Calculated properties

the Co3 Ir1 Ni2 (11-20) surface [P3m1, trigonal] (7.7 Å thin film) was studied in GGA-PBEsol, where its total magnetic moment per atom equals 1.18 μB per atom. Within HSE, Cr1 N5 Nb2 Ta2 [I4mm, tetragonal] (remark: not the ground state) is found to have a maximum site-projected spin moment of 2.727 μ_B. Within r²SCAN, Cd replacing Ga (site 1 of 2) in Ga2 In2 N5 Sc1 [R3m, rhombohedral] (1/6 substitution) (remark: doubtful: the moment doesn't fit the electron count, so bands are partly filled on this k-mesh) is found to have a cell spin magnetic moment of 0.872 μ_B and a maximum site-projected spin moment of 0.398 μ_B. the Lu2 O5 Ti1 (001) surface [Cmcm, orthorhombic] (15.4 Å thin film) was studied in GGA-PBEsol, where its E_vac − E_VBM equals 4.36 eV.